Computed values

DFT-r2SCAN run on K2Mo2O7 (space group P-1, #2) finished: magnetic moment = 0.00 μB per atom
r2SCAN+rVV10 run on KCu4Se3 (space group P4/mmm, #123) finished: magnetic moment = 0.00 μB per atom
DFT-r2SCAN run on Hf2PdH2 (space group I4/mmm, #139) finished: magnetic moment = 0.00 μB per atom
DFT-r2SCAN run on CaPd2Ga (space group Fm-3m) finished: magnetic moment = 0.00 μB per atom
DFT-PBEsol run on LiMgRhZn (space group F-43m, #216) finished: magnetic moment = 0.00 μB per atom
DFT-r2SCAN run on SrWO3 (space group Pm-3m) finished: magnetic moment = 0.00 μB per atom
DFT-HSE06 run on monoclinic Ba2BiTaO6 finished: magnetic moment = 0.00 μB per atom
DFT-r2SCAN run on LiPdH3 (space group Pm-3m, #221) finished: magnetic moment = 0.00 μB per atom
vdW-DF3-opt2 run on Hg3NbOF5 (space group Cm) finished: magnetic moment = 0.00 μB per atom
r2SCAN+D4 run on TiGe2TeF6 (space group Amm2, #38) finished: magnetic moment = 0.00 μB per atom
DFT-r2SCAN run on Zr9Ga7 (space group P312, #149) finished: magnetic moment = 0.00 μB per atom
DFT-r2SCAN run on LiPdBi (space group F-43m) finished: magnetic moment = 0.00 μB per atom
DFT-r2SCAN run on NbPt2Sn2 (space group R3m, #160) finished: magnetic moment = 0.00 μB per atom
DFT-r2SCAN run on Cs2Hg3PbBi4 (space group P-4m2) finished: magnetic moment = 0.00 μB per atom
DFT-r2SCAN run on KCuH3 (space group Pm-3m, #221) finished: magnetic moment = 0.00 μB per atom
r2SCAN+rVV10 run on Ag2ZnCl4 (space group I-42m) finished: magnetic moment = 0.00 μB per atom
DFT-r2SCAN run on NaOsO3 (space group Pm-3m) finished: magnetic moment = 0.00 μB per atom
DFT-PBEsol run on MgIr4Al3 (space group P4/mmm, #123) finished: magnetic moment = 0.00 μB per atom
rev-vdW-DF2 run on PbSc2Br4Cl4 (space group P2, #3) finished: magnetic moment = 0.00 μB per atom
DFT-r2SCAN run on HfRuSi (space group P-62m, #189) finished: magnetic moment = 0.00 μB per atom
DFT-r2SCAN run on Yb7LuPd8 (space group Pm-3m, #221) (remark: the magnetic order is undecided) finished: magnetic moment = 0.01 μB per atom
DFT-r2SCAN run on CuMg2I2Br3 (space group P21/m) finished: magnetic moment = 0.00 μB per atom
r2SCAN+rVV10 run on RbInSe2 (space group I-42d, #122) finished: magnetic moment = 0.00 μB per atom
DFT-r2SCAN run on Sc2Se3 (space group R3m, #160) finished: magnetic moment = 0.00 μB per atom